First-principles data

compound  system  method  remark  core-level N 1s binding-energy shift (relative to N bonded to 2 C and Sn in gaseous Sn(NMe2)4) [eV]
(OH + H)/Si(100)-(2×1) (one pair per dimer, all OH on one side of the row)  N atom (in C6H19N3Sn; bonded to H, 2 C and Sn; donating an H bond to O) of reacted Sn(NMe2)4 (split into C6H19N3Sn (with H from the slab, on Si) and C2H6N (on Si)), adsorption density 0.85 nm⁻²  HSE06 ΔSCF on r²SCAN+rVV10 geometries  not checked against measurements; other products may be lower  0.96